Simulation summary

Ba-Hg-Bi compound BaHg$_{2}$Bi$_{2}$ in R$\bar{3}$m by r2SCAN+rVV10 => density ρ 10.11 g/cc, decomposition energy ΔE$_{d}$ (compound minus competing phases) 7 meV atom⁻¹, cohesive energy 2.23 eV/atom, density of states at the Fermi level 0.289 per eV per atom
Be$_{2}$Sb$_{2}$O$_{5}$ in C2/c by r2SCAN, of the electrons alone, at long wavelengths => index of refraction 2.300, birefringence Δn 0.276
beta-sodium tetrahydroborate in P4$_{2}$/nmc by r2SCAN+rVV10 => E$_{form}$ -0.39 eV/atom [expt.: NaBH4 (I, Fm-3m): formation enthalpy = -43.82 kcal/mol]
Pm-Tm-Mg compound PmTmMg$_{2}$ in Fm$\bar{3}$m by DFT-r2SCAN => cell volume per atom 27.6 A^3/atom
NaCaTaS$_{4}$ (sodium calcium tantalum sulfide) in Pnma by DFT-HSE06 => calculated bandgap 3.49 eV
RbSrBeF5 in P3m1 by TASK => calculated difference between the minimum direct gap and the fundamental gap with the TASK functional 0.02 eV
tantalum oxynitride in Pca2$_{1}$ by DFT-r2SCAN => net spin moment 0.00 μB per atom
ThTe2I2 in C2/m by DFT-HSE06 => calculated bandgap 1.53 eV
lead chlorocarbonate in P4/mbm by r2SCAN+rVV10 => E$_{form}$ -1.52 eV/atom
ScO(OH) in P63mc by r2SCAN+rVV10 => E$_{form}$ -2.82 eV/atom [expt.: ScO(OH) (orthorhombic): formation enthalpy = -1093.3 kJ/mol (298 K)]
thorium hexaboride in Pm$\bar{3}$m by DFT-PBEsol => line resistivity at 8 nm linewidth and 300 K (square cross-section) 19.2 micro-ohm cm
LiBeAs (lithium beryllium arsenide) in P4/nmm by DFT-r2SCAN => E$_{form}$ -0.58 eV/atom